PBEsol ΔSCF on r2SCAN+rVV10 geometries run on hydroxylated anatase TiO2(001) at a terminal OH coverage of 4.7 nm⁻², Al atom (in C2H6Al; bonded to 2 C, and to 2 O of the surface) of the adsorbed product of the step O-H* + AlMe3 → O-AlMe2* + CH4, coverage 0.78 × 10¹⁴ cm⁻² (remark: not checked against measurements; the real surface's full reconstruction is left out; the product may have lower forms) finished: Al 2p3/2 BE shift from Al bound to 3 C in gas-phase TMA = -1.30 eV
scalar-relativistic CCSD(T) run on an isolated pair of neutral Ti and Re atoms, lowest electronic state found, head-on collision, by centre-of-mass energy (remark: not checked against measurements; lacks spin-orbit coupling, which matters here) finished: minimum interatomic separation R_min in a collision at 10 eV = 1.413 angstrom, minimum interatomic separation R_min in a collision at 30 eV = 1.258 angstrom, minimum interatomic separation R_min in a collision at 100 eV = 1.044 angstrom
r2SCAN+rVV10 run on single C atom on free-standing graphene with a 5-7-7-5 (Stone-Wales) defect, at the top of the permeation barrier (remark: bonds of the sheet break open; changing places with one of the sheet's atoms may be far easier) finished: frozen-sheet ν̃_harm of the highest guest mode = 976 cm-1, ω_harm of the guest (2nd highest mode, fixed sheet) = 740 cm-1, 3rd highest harmonic wavenumber of the guest with the sheet frozen = 401 cm-1
LAK on r2SCAN geometries run on amorphous indium gallium oxide with an atomic In:Ga ratio of 1:2, In atom (bonded to 5 O; 3.84 Å from the defect) at an O vacancy (charge +2; the missing O was bonded to 1 In and 2 Ga; nearest metals Ga at 2.1 Å, Ga at 2.2 Å, In at 2.9 Å, In at 3.3 Å and Ga at 3.4 Å) (remark: such values missed their lab check, which had only other elements; a learned potential made the glass) finished: indium-115 quadrupolar coupling C_Q = 255 MHz
ωB97M-V//ωB97X-D3(BJ) run on the gas-phase ligand exchange Rh(hfac)(CO)2 + AlCl3 → RhCl(CO)2 + Al(hfac)Cl2, hfac: hexafluoroacetylacetonate (remark: not checked against measurements) finished: H(TS) − ΣH(isolated starting reactants) at 298 K for step 1 of 2 on the singlet path = -82.4 kJ mol⁻¹
RPBE//rev-vdW-DF2 run on formation of NO* and N* from N2O* on the Rh(111) slab with EtCp preadsorbed at a surface density of 1.9 nm⁻², slab area 1.57 × 10⁻¹⁴ cm² per cell finished: reverse activation energy relative to the separately adsorbed products = 1.84 eV, energy of the activated complex relative to the reactant in the gas phase = 0.44 eV
r2SCAN+rVV10 run on bare molybdenum (110) substrate, band of the antisymmetric C-H stretch of CH3 bonded to Al (2 modes per cell) at the reacting site after the step AlMe3 → AlMe2* + Me*, computational cell 1.1 nm² in area (remark: such values missed their lab check in r2SCAN+rVV10; the product may have lower forms) finished: ω_harm (lowest mode of the band) = 3079 cm-1, max. harmonic freq. in the band = 3097 cm-1
r2SCAN run on monoclinic ZrO2 in P21/c, Y on Zr's site next to a vacancy of O, in its lowest form at each charge (remark: the supercell may bias an open shell's anisotropy; not checked against measurements) finished: minimum principal component of the elastic dipole tensor for q = 0 (positive = expansive) = 3.6 eV, intermediate principal elastic dipole component, charge 0 (sign convention: positive = expansive) = 4.0 eV, elastic dipole tensor, max. principal value (q = 0, > 0 for expansion) = 7.7 eV
HSE06 ΔSCF on r2SCAN+rVV10 geometries run on amorphous InGaZnO4 with 6.9 OH per nm², O atom (in C2H7GaNO; bonded to H and Ga; accepting an H bond from O) of the adsorbed product of the step O-Ga(NMe2)2* + H2O → O-Ga(NMe2)(OH)* + HNMe2 (earlier: Ga(NMe2)3 monomer binds at O-H and loses NMe2 as HNMe2), coverage 0.86 per nm² (remark: not checked against measurements; one small patch, and a learned potential made the glass; the surface is metastable, as it has a lower form; the product may have lower forms) finished: XPS chemical shift of O 1s vs. O bonded to 2 H in H2O(g) = -3.05 eV
r2SCAN run on InGaZnO4 (R3m) with [Ta_In] = 4.9×10²⁰ cm⁻³ (4% of all In sites), Ga and Zn on separate crystal planes, periodically arranged neutral dopants, cell fixed to the undoped r2SCAN one, spin-orbit interaction omitted (remark: not checked against measurements) finished: number of free electrons per dopant atom = 2
r2SCAN+rVV10//rev-vdW-DF2 run on HCOOH* + F* → HCOO* + HF* on Pt(111) (remark: the same calculation in rev-vdW-DF2 missed its lab check; a lower minimum lies just before the saddle; the top lies below the separated reactants or products) finished: reaction barrier referenced to the separately adsorbed reactants = -0.33 eV
r2SCAN+rVV10 run on initially bare α-Al2O3(1-102), after replacing 8.2 O per nm² by S, periodic surface cell, 1.22 nm² in area (remark: a rebuilt layer, which a real surface needn't reach; from a provisional projection) finished: mean S-Al ICOHP for added sulfur bonded to 2 Al = -6.47 eV, mean S-Al bond order (ICOBI) for added S bonded to 2 Al = 0.92
TASK on r2SCAN+rVV10 geometries run on shorted FeCAP made of (001)-oriented Pca21 HfO2 and (111)-oriented, nitrogen-terminated ZrN electrodes, 8 cation monolayers, rocksalt ZrN epitaxially strained to the ferroelectric, atomically sharp interfaces, monodomain, P referenced to the Fm-3m fluorite phase (remark: the same calculation in r2SCAN+rVV10 missed its lab check; the electrode is strained by up to 6.9%; an electrode reconstructed; includes any change in the interface's bonding) finished: Φ_n(P away from electrode) − Φ_n(P toward electrode) = -1.64 eV
LAK on r2SCAN geometries run on In-Ga-Zn oxide (amorphous, 3:1:1 metal atomic ratio), O atom (bonded to 3 In and 1 Ga at 2.05 to 2.28 Å), sample 7, generated by quenching, no defect introduced (remark: such values missed their lab check; a learned potential made the glass) finished: ¹⁷O quadrupole coupling constant (C_Q) = -1.89 MHz
r2SCAN run on Zn in P63/mmc, (11-20) surface, 15.7 Å slab, with a stepped cut in a cell of 4.52 × 9.84 Å (remark: may depend on the slab's thickness) finished: electron work function = 4.2 eV; vs measured: Zn (hcp, P63/mmc): work function 4.3 eV
r2SCAN with semicore states run on amorphous indium gallium oxide with an atomic In:Ga ratio of 3:1, O atom (bonded to 3 In at 2.13 to 2.22 Å), sample 8, generated by quenching, no defect introduced (remark: such values missed their lab check; a learned potential made the glass) finished: ¹⁷O quadrupole coupling constant (C_Q) = 3.02 MHz
HSE06 on r2SCAN geometries run on amorphous indium gallium oxide with an atomic In:Ga ratio of 2:1, O atom (bonded to 4 In; 3.53 Å from the defect) at an O vacancy holding one H (charge -1; as H on metal; the missing O was bonded to 2 In and 1 Ga; nearest metals Ga at 1.9 Å, In at 2.1 Å, In at 2.3 Å, In at 3.2 Å and Ga at 3.3 Å) (remark: such values missed their lab check; a learned potential made the glass; metals trap two of the electrons, and in HSE06 such forms are almost never as stable as charge +1) finished: ¹⁷O quadrupole coupling constant (C_Q) = 3.40 MHz
TASK run on interstitial H near the interface of SiO2 on Ge(001), 4.2 Å into the Ge from interface 2, bonded to 2 Ge at charge +1, bonded to 1 Ge at charge -1 (remark: one site in one model; shallow levels aren't counted; its depth differs with its charge) finished: q(E_F = E_VBM), Ge = 1 e, defect charge state with the Fermi level at the Ge conduction band edge = -1 e
harmonic transition-state theory on RPBE//rev-vdW-DF2 run on CH3OH(a) → CH3O(a) + H(a) on Ir(111) precovered with 1.9 hexafluoroacetylacetonato ligands/nm², 1.61 nm² cell, hfac: hexafluoroacetylacetonate (remark: the barrier may be too high, as the path starts above the reactants' lowest state; the reactant is unbound in this method, so this means little) finished: log10(k_f/s⁻¹) at 200 °C = 1.9, log10(k_f/s⁻¹) at 300 °C = 3.8, log10(k_f/s⁻¹) at 400 °C = 5.2
PBEsol on rescaled r2SCAN geometries run on hafnium metal in P63/mmc, hexagonal, interstitial F, most favorable position, F 6-fold coordinated by Hf, with respect to F in gaseous F2 (remark: not checked against measurements) finished: heat of solution without zero-point correction = -3.46 eV, solution energy including r2SCAN zero-point energy = -3.45 eV
r2SCAN with semicore states run on amorphous gallium zinc oxide with an atomic Ga:Zn ratio of 1:5, O atom (bonded to 1 Ga and 3 Zn at 1.83 to 2.34 Å), sample 4, generated by quenching, no defect introduced (remark: such values missed their lab check; a learned potential made the glass) finished: ¹⁷O quadrupole coupling constant (C_Q) = 3.43 MHz
r2SCAN run on tungsten semicarbide in P-31m, trigonal, vacancy-mediated Os diffusion, substituting for W, as a complex with a vacant W site (remark: not checked against measurements; activation energies built on it missed their lab check) finished: migration energy along [001] = 2.93 eV, upper bound on the migration barrier for three-dimensional diffusion = 3.15 eV, peak energy of the highest impurity–vacancy exchange step, measured from the most strongly bound impurity–vacancy pair = 2.57 eV
DD-PBE0 on HSE06 geometries run on hexagonal boron nitride, C at the B position complexed with Be at the B position, at the measured lattice, charge -1, spin 1/2, about Cs symmetry, nucleus: N with 1 C at 1.42 Å and 2 B at 1.44 to 1.48 Å, 1.42 Å from the atom with the most spin finished: isotropic ¹⁴N hfcc = -8.16 MHz, ¹⁴N anisotropic hyperfine constant b (A∥ = a + 2b) = 0.56 MHz, ¹⁴N nuclear quadrupole coupling constant = 2.32 MHz, site spin magnetisation (Voronoi-cell integration) = 0.014 electrons
RPBE//rev-vdW-DF2 run on Cl atom transfer from adsorbed AlClF to the Al-terminated NiAl(100) surface, leaving AlF* finished: forward activation barrier from the adsorbed reactant = 0.28 eV
r2SCAN on HSE06 geometries run on monoclinic HfO2 in P21/c, Sr on Hf's site next to Ti on Hf's site, charge -1, spin 1/2, about C1 symmetry, nucleus: Hf with 7 O at 1.98 to 2.31 Å, 2.2 Å from the atom with the most spin (remark: this charge is never the stable one; the isotropic part lacks core polarization) finished: Hf-177 isotropic HFCC = -18.0 MHz, axial part (A∥ − A_iso)/2 of the ¹⁷⁷Hf hyperfine tensor = 0.62 MHz
r2SCAN with HSE06 band edges run on ferroelectric lithium metatantalate, Rh at the Li position (remark: less sure for a partly filled d or f shell; the host's gap is unsure) finished: ε(4+/3+) − E_v = 1.19 eV, E_c − ε(4+/3+) = 4.25 eV, ε(3+/2+) − E_v = 1.58 eV, E_c − ε(3+/2+) = 3.86 eV, ε(2+/0) − E_v = 3.77 eV, E_c − ε(2+/0) = 1.67 eV
r2SCAN run on ordered Hf0.5Zr0.5O2 in Pc, monoclinic, Y at the Zr position complexed with N at the O position, polar o-phase, (001) planes stacked Hf/Zr/Hf/Zr, q = +2, O site with 2 × d(Hf–O) of 2.04–2.13 Å and 1 × d(Zr–O) of 2.17 Å (remark: such values missed their lab check) finished: initial-state O 1s BE shift vs. pristine bulk (one atom, 2.2 Å from defect center) = 2.65 eV, initial-state O 1s BE shift vs. pristine bulk (one atom, 2.3 Å from defect center) = 0.43 eV, initial-state O 1s BE shift vs. pristine bulk (one atom, 2.5 Å from defect center) = 0.06 eV, initial-state O 1s BE shift vs. pristine bulk (one atom, 2.6 Å from defect center) = 0.54 eV, initial-state O 1s core-level binding-energy shift relative to the perfect crystal (single atom 2.8 Å from the defect center, lower value of the 2 inequivalent sites at that distance) = -0.02 eV, initial-state O 1s core-level binding energy shift relative to the pristine crystal for an atom 2.8 Å from the defect center (higher value of 2 inequivalent site types at that distance) = 2.55 eV
rev-vdW-DF2 run on reaction Ni(CO)4(g) → Ni(s) + 2 C(s) + 2 CO2(g) (remark: this method missed its lab check, putting depositions too far uphill) finished: reaction energy without zero-point or thermal corrections = -2.22 eV, free energy of reaction, ΔG_r, at 200 °C and a partial pressure of 1 bar for each gas = -2.36 eV, free energy of reaction, ΔG_r, at 300 °C and a partial pressure of 1 bar for each gas = -2.40 eV, free energy of reaction, ΔG_r, at 400 °C and a partial pressure of 1 bar for each gas = -2.44 eV
r2SCAN run on amorphous Ga-Zn oxide (Ga:Zn = 1:2), O atom (bonded to 2 Ga and 1 Zn; 3.22 Å from the defect) at an O vacancy holding one H (charge -1; as H on metal; the missing O was bonded to 1 Ga and 3 Zn; nearest metals Ga at 1.7 Å, Zn at 1.9 Å, Zn at 2.1 Å, Zn at 2.3 Å and Ga at 3.5 Å) (remark: such values missed their lab check; a learned potential made the glass; metals trap two of the electrons, and in HSE06 such forms are almost never as stable as charge +1) finished: ¹⁷O quadrupole coupling constant (C_Q) = 4.17 MHz, electric-field-gradient (EFG) asymmetry η = 0.80
r2SCAN run on amorphous In-Ga-Zn oxide (In:Ga:Zn = 10:1:1), In atom (bonded to 6 O; 3.26 Å from the defect) at interstitial H (charge +1; as a hydroxyl; nearest metals In at 2.6 Å, In at 2.6 Å, Zn at 2.7 Å, In at 2.8 Å and In at 3.3 Å) (remark: not checked against measurements; a learned potential made the glass; without the cell's charged background, about 0.2 eV higher per unit of positive charge; with the core hole its sign may differ) finished: In 1s XPS binding energy shift (initial-state approximation) referenced to the mean of all In sites in the defect-free film = -0.27 eV, initial-state In 1s core-level binding energy shift relative to the same atom in the defect-free structure = 0.17 eV
r2SCAN run on In-Ga-Zn oxide (amorphous, 1:1:2 metal atomic ratio), O atom (bonded to 2 Ga and 1 Zn; to 1 In, 1 Ga and 2 Zn without the defect; 1.93 Å from the defect) at an O vacancy (charge +2; the missing O was bonded to 1 In and 2 Ga; nearest metals Ga at 1.8 Å, In at 2.4 Å, Ga at 2.7 Å, Ga at 3.2 Å and In at 3.6 Å) (remark: such values missed their lab check; a learned potential made the glass) finished: ¹⁷O quadrupole coupling constant (C_Q) = 5.91 MHz, electric-field-gradient (EFG) asymmetry η = 0.88
HSE06 run on missing N atom near the interface of a SiO2 film on GaN(1-100), 6.2 Å from the interface 1 plane, in GaN, coordinated to 4 Ga (remark: one site in one model; this method missed its lab check) finished: effective correlation energy U_eff at charge state +2 = -0.06 eV, effective correlation energy U_eff at charge state +1 = 2.53 eV, effective correlation energy U_eff at charge state 0 = 0.15 eV